Computed values

hexagonal AgCaSb [P63mc] | r2SCAN | fraction of the positive thermal expansion cancelled by negative-Grüneisen phonons at 300 K (r2SCAN): 0.0 %